Calculated properties

We ran ωB97M-V//r2SCAN+rVV10 on the reaction Al(THF)* + THF(g) → Al(THF)2* at a top Al atom (originally bonded to 6 F) on six-coordinate site of α-AlF₃(01-12) (1.92 nm² surface cell) (remark: not checked against measurements; a state may be metastable) and found that its ΔE_rxn for the ligand-uptake step is -0.22 eV.
We ran r2SCAN on HSE06 geometries on a vanadium-for-Al substitution in wurtzite AlN (space group P6₃mc) (charge +1, spin 1/2, about Cs symmetry, nucleus: V with 4 N at 1.87 to 1.91 Å, part of the defect and with the most spin) (remark: not checked against measurements; sensitive to the k-mesh) and found that its eQV_zz/h (⁵¹V) is -7.69 MHz.